PBEsol predicts that the (11-20) surface of In3Al2PSb4 (space group R3m) (t_film = 6.6 Å) has an IP of 4.90 eV.
PBEsol predicts that a 2D sheet of MnPt3O8 has an IP of 6.99 eV.
LDA predicts that the (001) surface of LiCaAs (space group P4/nmm) (t_film = 13.7 Å) has an IP of 2.85 eV.
LDA predicts that the (11-20) surface of HgBiAs (space group P3m1) (t_film = 10.2 Å) has an IP of 4.61 eV.